Within TASK, interstitial O near the interface of amorphous Al2O3 on amorphous InGaZn4O7 (7.0 Å into the amorphous InGaZn4O7 from interface 2, bonded to 1 In + 3 Zn at charge +2, bonded to 1 Ga + 2 In + 1 Zn at charge -2) (remark: one site in one model; a metastable level in HSE06; the glass itself may hold the carrier; the defect moves or rebonds away from this site; not converged with the cell's size; the same calculation in HSE06 missed its lab check) is found to have a transition level above valence band of amorphous InGaZn4O7 (-1/-2) of 0.30 eV.

Within r²SCAN, Ga-on-Hf substitutional defect near the amorphous HfO₂/amorphous InGaZn₄O₇ heterointerface (3.8 Å into the amorphous HfO2 from interface 1, at a site bonded to 7 O) (remark: one site in one model; includes a wider rearrangement of the stack; its depth differs with its charge; the same calculation in HSE06 missed its lab check) is found to have a transition level above valence band of amorphous InGaZn4O7 (+1/-1) of 0.65 eV.